First-principles data

When the (11$\bar{2}$0) surface plane of rhombohedral PdNi$_3$ (R$\bar{3}$m) (3.9 Å slab) is calculated with PBEsol+DMFT, the largest local d moment surviving at long times in the paramagnet is 0.750 μB, the largest instantaneous d-shell magnetic moment is 1.043 μB and the quasiparticle mass enhancement 1/Z is 4.328. When tetragonal Cs$_2$NbCl$_4$I$_2$ (I4/mmm) is calculated with PBEsol+DMFT, the largest local d moment surviving at long times in the paramagnet is 0.954 μB and the largest instantaneous d-shell magnetic moment is 1.646 μB. We ran PBEsol+DMFT on a neutral zinc antisite on the titanium site (site 2 of 2) in MnZnTi2O6 (R3, No. 146) (40-atom cell) and found that its largest local d moment surviving at long times in the paramagnet is 4.778 μB and its largest instantaneous d-shell magnetic moment is 4.802 μB. We ran PBEsol+DMFT on H$_{\mathrm{i}}^{0}$ in orthorhombic Ba$_4$MnTaO$_8$ (Cmmm) (28-atom supercell) and found that its largest local d moment surviving at long times in the paramagnet is 4.778 μB and its largest instantaneous d-shell magnetic moment is 4.801 μB. When Mo$_{\mathrm{Ir}}^{0}$ in orthorhombic WMoRu$_4$Ir$_2$ (Amm2) (32-atom supercell) is calculated with PBEsol+DMFT, the largest local d moment surviving at long times in the paramagnet is 0.173 μB and the largest instantaneous d-shell magnetic moment is 1.771 μB. We ran PBEsol+DMFT on W substituting for Nb in MgNb2Ir2 (P4/mbm) (1 in 12) and found that its largest local d moment surviving at long times in the paramagnet is 0.132 μB and its largest instantaneous d-shell magnetic moment is 1.742 μB. We ran PBEsol+DMFT on 2H-BaNiO3 and found that its largest local d moment surviving at long times in the paramagnet is 0.060 μB and its largest instantaneous d-shell magnetic moment is 1.180 μB. We ran PBEsol+DMFT on cubic La$_2$IrPd (Fm$\bar{3}$m) and found that its largest local d moment surviving at long times in the paramagnet is 0.005 μB, its largest instantaneous d-shell magnetic moment is 0.720 μB and its quasiparticle mass enhancement 1/Z is 1.003. We ran PBEsol+DMFT on a neutral nickel antisite on the gold site in TbNi4Au (F-43m, No. 216) (24-atom cell) and found that its largest local d moment surviving at long times in the paramagnet is 0.593 μB and its largest instantaneous d-shell magnetic moment is 1.037 μB. We ran PBEsol+DMFT on Fe$_{\mathrm{Co}}$ in tetragonal LaCoIn$_5$ (P4/mmm) (substitution level 1/4) and found that its largest local d moment surviving at long times in the paramagnet is 1.330 μB and its largest instantaneous d-shell magnetic moment is 2.136 μB. We ran PBEsol+DMFT on the (0001) surface plane of rhombohedral FeRh$_4$Si$_2$ (R$\bar{3}$m) (13.3 Å slab) and found that its largest local d moment surviving at long times in the paramagnet is 2.842 μB and its largest instantaneous d-shell magnetic moment is 2.999 μB. When monoclinic Ni$_3$AuSn$_6$ (C2/m) is calculated with PBEsol+DMFT, the largest local d moment surviving at long times in the paramagnet is 0.046 μB, the largest instantaneous d-shell magnetic moment is 0.956 μB and the quasiparticle mass enhancement 1/Z is 1.117. We ran PBEsol+DMFT on Pt$_{\mathrm{Ni}}$ (site 1 of 4) in tetragonal Mn$_3$Fe$_3$Co$_2$Ni$_4$ (P4mm) (25% Pt doping) and found that its largest local d moment surviving at long times in the paramagnet is 2.829 μB and its largest instantaneous d-shell magnetic moment is 3.178 μB. When trigonal Rh$_5$Co (P$\bar{3}$m1) is calculated with PBEsol+DMFT, the largest local d moment surviving at long times in the paramagnet is 1.051 μB, the largest instantaneous d-shell magnetic moment is 1.782 μB and the quasiparticle mass enhancement 1/Z is 1.686. We ran PBEsol+DMFT on Vac$_{\mathrm{Rh}}^{0}$ in monoclinic AgRhF$_5$ (C2/c) (28-atom supercell) and found that its largest local d moment surviving at long times in the paramagnet is 0.884 μB and its largest instantaneous d-shell magnetic moment is 1.367 μB. When rhombohedral Rh$_2$Co$_3$ (R$\bar{3}$m) is calculated with PBEsol+DMFT, the largest local d moment surviving at long times in the paramagnet is 0.913 μB, the largest instantaneous d-shell magnetic moment is 1.702 μB and the quasiparticle mass enhancement 1/Z is 2.186. When FeIr4 (C2/m) is calculated with PBEsol+DMFT, the largest local d moment surviving at long times in the paramagnet is 1.663 μB and the largest instantaneous d-shell magnetic moment is 2.346 μB. We ran PBEsol+DMFT on cubic ZrCoNiZn (F$\bar{4}$3m) and found that its largest local d moment surviving at long times in the paramagnet is 0.409 μB, its largest instantaneous d-shell magnetic moment is 1.447 μB and its quasiparticle mass enhancement 1/Z is 1.492. We ran PBEsol+DMFT on a neutral Cl interstitial in MnCl4 (C2/c) (30-atom cell) and found that its largest local d moment surviving at long times in the paramagnet is 4.049 μB and its largest instantaneous d-shell magnetic moment is 4.148 μB. When the (101) surface plane of tetragonal Mn$_2$Co$_4$Ga$_2$C (I4/mmm) (8.4 Å slab) is calculated with PBEsol+DMFT, the largest local d moment surviving at long times in the paramagnet is 3.313 μB and the largest instantaneous d-shell magnetic moment is 3.521 μB. We ran PBEsol+DMFT on MnZn2WO6 (R3) (remark: not the ground state) and found that its largest local d moment surviving at long times in the paramagnet is 4.786 μB and its largest instantaneous d-shell magnetic moment is 4.809 μB. When the (111) surface plane of cubic Ni$_6$BSn$_2$ (Fm$\bar{3}$m) (13.0 Å slab) is calculated with PBEsol+DMFT, the largest local d moment surviving at long times in the paramagnet is 0.080 μB, the largest instantaneous d-shell magnetic moment is 1.010 μB and the quasiparticle mass enhancement 1/Z is 1.362. When the (110) surface plane of tetragonal Fe$_2$Ir$_3$Zn (P4/mmm) (5.7 Å slab) is calculated with PBEsol+DMFT, the largest local d moment surviving at long times in the paramagnet is 2.369 μB and the largest instantaneous d-shell magnetic moment is 2.695 μB. We ran PBEsol+DMFT on monoclinic V$_3$B$_4$ (C2/m) and found that its largest local d moment surviving at long times in the paramagnet is 0.107 μB, its largest instantaneous d-shell magnetic moment is 1.763 μB and its quasiparticle mass enhancement 1/Z is 1.179.